Computed values

Task: estimate the LAK result for rock-salt NbC (Fm-3m).
Answer: DOS within ~0.4 eV of EF 0.332 states/eV per atom

Q: What does DFT-PBE give for Ta_W in ordered W0.5Mo0.5N (Pmc21) (25% Ta doping)?
A: The DOS within ~0.4 eV of EF is 0.413 states/eV per atom.